Calculated properties

Q: What does LAK give for Mg3La3Tl2Ga [P-6]?
A: The DOS within ~0.4 eV of E$_F$ is 0.355 states/eV per atom.

Task: estimate the PET-OMat-S (machine-learned potential) result for ZnHgMgTe$_3$ [P3m1].
Answer: lowest zone-centre optic mode frequency (negative when imaginary) 25.45 cm^-1

Q: What does DFT (PBEsol) give for AuIn2AgSn [Amm2]?
A: The density is 10.04 g/cm3, the mean nearest-neighbour distance is 2.979 angstrom, the lattice parameter a is 4.453 angstrom, the b lattice parameter is 4.575 angstrom, the unit-cell parameter c is 21.21 angstrom and the mean separation ⟨d⟩ between tin and its 12 closest neighbors is 3.109 angstrom.

Task: estimate the MACE-MPA-0 (machine-learned potential) result for an ordered Sn$_{0.5}$Ge$_{0.5}$O$_2$(100) slab [Cmmm] (9.7 Å film).
Answer: surface energy γ 1.03 J m⁻²

Q: What does PET-OMat-S (machine-learned potential) give for BeGePAs [R3m]?
A: The lowest zone-centre optic mode frequency (negative when imaginary) is 78.76 cm^-1.

Q: What does r2SCAN meta-GGA give for a TiLaKO$_4$(100) slab [P4/nmm] (3.8 Å film)?
A: The surface energy γ is 0.79 J m⁻².

Q: What does PET-MAD-S 1.6 (machine-learned potential) give for an InTi$_4$C$_2$Sb(11$\bar{2}$0) slab [P$\bar{6}$m2] (8.0 Å film)?
A: The surface energy γ is 2.08 J m⁻².

When PbS (Fm-3m) is measured, the formation enthalpy is -100.4 kJ/mol, or -0.5203 eV/atom (298 K).
Task: estimate the PET-MAD-S 1.6 (machine-learned potential) result for B1 PbS.
Answer: ΔE$_f$ -0.71 eV atom⁻¹

Task: estimate the DFT-LDA result for a NiPtSi$_2$(010) slab [Pmc2$_1$] (22.9 Å film).
Answer: mean nearest-neighbour distance 2.296 angstrom, vertical distance between the film's topmost and bottommost nuclei 21.62 angstrom and minimum interatomic distance 2.239 angstrom

Q: What does r2SCAN meta-GGA give for the (001) surface of LuGaO3 [C2/m] (17.9 Å film)?
A: The calculated minimum direct energy gap is 2.273 eV.

Task: estimate the DFT (PBEsol) result for a FeMnB$_2$(100) slab [Pmn2$_1$] (8.9 Å film).
Answer: calculated band-gap energy 0.00 eV

Q: What does SCAN give for a Cd$_2$P$_3$I(001) slab [C2/c] (11.1 Å film) (remark: doubtful: it includes the strain energy of another functional's geometry)?
A: The surface energy γ is 0.76 J m⁻².

Q: What does PBE0 give for Si$_2$GeS$_6$ [C2]?
A: The calculated band-gap energy is 3.66 eV.

Q: What does HSE06 hybrid DFT give for a 2D sheet of SnGe$_3$S$_2$Se$_6$ (remark: doubtful)?
A: The electron affinity χ is 5.43 eV.

Task: estimate the DFT (PBE) result for a 2D sheet of WTeS [C2/m] (1 layer).
Answer: directional harmonic mean hole mass ⟨1/m$_h$*⟩⁻¹ 1.761 m_e

Task: estimate the DFT (PBEsol) result for a neutral C vacancy in HfC [I4/mmm] (under +0.5% of biaxial strain in the (001) plane, 32-atom cell).
Answer: DOS within ~0.4 eV of E$_F$ 0.190 states/eV per atom

Task: estimate the DFT (PBE) result for RhHfSi [P$\bar{6}$2m].
Answer: atomic volume 15.8 Å³/atom

Q: What does HSE06 hybrid DFT give for Si substituting for Sb in Al4Sb3P [P-43m] (1 in 12)?
A: The calculated maximum gap around the Fermi energy is 1.009 eV, the calculated energy separation between the highest filled and lowest empty states is 0.000 eV, the total spin moment m$_s$ of the cell is 1 μ_B and the maximum local spin moment is 0.092 μ_B.

Q: What does DFT (PBE) give for a substitutional C impurity at the N site in MoHfN$_2$ [P$\bar{6}$m2] (25% C)?
A: The lattice parameter a is 3.013 angstrom, the unit-cell parameter c is 5.570 angstrom, the average of the 6 shortest interatomic distances from the doping site is 2.216 angstrom and the relative change in volume per atom is 0.744 %.

Task: estimate the PW91 result for an ordered Ti$_{0.5}$Zr$_{0.5}$C(110) slab [P4/mmm] (20.5 Å film).
Answer: calculated band-gap energy 0.00 eV

As measured, Au (fcc, Fm-3m) has a mean surface energy of 1.4 J/m².
Task: estimate the DFT (PBEsol) result for a fcc Au(001) slab (10.2 Å film).
Answer: surface energy γ 1.20 J m⁻²

Q: What does PET-OMat-S (machine-learned potential) give for PdNi$_3$SiGe$_3$ [Pm]?
A: The G$_H$ is 50.39 GPa, the E$_{VRH}$ is 134.4 GPa, the highest Γ-point phonon frequency of the simulation cell is 362.1 cm^-1, the Pd$_4$SiGe$_3$–Ni$_4$SiGe$_3$ mixing energy (P21/m endmembers as reference) is 18.59 meV atom⁻¹, the Poisson's ratio from the Hill-averaged bulk and shear moduli is 0.334 and the isotropic aggregate V$_P$ is 5.087 km s⁻¹.

Task: estimate the SevenNet-0 (machine-learned potential) result for ordered Hf$_{0.5}$Zr$_{0.5}$C [P4/mmm].
Answer: ZrC–HfC mixing energy (Fm$\bar{3}$m endmembers as reference) 1.044 meV atom⁻¹

Task: estimate the WC result for a 2D sheet of Sn$_2$ZrSe$_5$S.
Answer: VBM depth below vacuum 6.01 eV